First-principles data

GdI [R3̄m, No. 166] was studied in r²SCAN+rVV10, where its CIE 1976 lightness equals 61, its colour parameter a* equals -3, its b* (CIELAB color) equals 2 and its CIELAB chroma C* equals 4.